LDA run on C6H12AgN2O8 [P-1], at 4 GPa finished: theoretical energy band gap = 0.0 eV
r2SCAN run on Mo3Al2Nb3 [Immm] finished: DOS near EF (about ±0.2 eV) = 0.513 states/eV per atom
HSE06 run on ScNi4Li [F-43m], on the lattice of ScNi4Cu (remark: doubtful: the average over energy may be far from the value at the Fermi level itself, and can even change the other way) finished: DOS near EF (about ±0.2 eV) = 0.504 states/eV per atom
MACE-MPA-0 (machine-learned potential) run on Ni4GeSi3 [P4mm] finished: formation energy per atom = -0.4 eV per atom
GAM run on beta-V2Mn2O7 [C2/m], (001) plane strained biaxially by -2.4%, remaining dimensions unchanged finished: minimum optical phonon frequency ω_min at the Γ point (imaginary modes negative) = 46.58 cm⁻¹
LDA run on InAl4P2As3 [I-4m2] finished: Debye temperature ΘD from the average sound velocity = 387.6 K
PET-OMat-S (machine-learned potential) run on Bi2CN2O2 [P-3m1], (10-10) in-plane biaxial strain of +2.4% finished: cell volume per atom = 16 A^3/atom
r2SCAN+SOC run on Pd3V [Pm-3m], +3% strain applied along the [001] axis finished: largest orbital moment magnitude on any atom = 0.024 μ_B
rVV10 run on BiPu4N3 [Pm-3m] finished: cell volume per atom = 21 A^3/atom
r2SCAN+rVV10 run on C7H7NO3S [P-1] (remark: doubtful) finished: mh* (harmonic average over directions) = 3.787 m_e
SevenNet-0 (machine-learned potential) run on HfSrBaS4 [Cmcm] finished: cell volume per atom = 27 A^3/atom
LDA run on AlZnTi [P63/mmc] finished: cell volume per atom = 15 A^3/atom